Calculated properties

With PBEsol, we obtain for the (10-10) surface of wurtzite AlP (space group P63mc) (16.7 Å film) (remark: doubtful: it includes the strain energy of another functional's geometry) a surface energy γ of 0.9 J/m2.
Calculations on the (010) surface of MoFeAl6 (space group C2/m) (9.1 Å film) with PBEsol (remark: doubtful) yield a surface energy γ of 1.8 J/m2.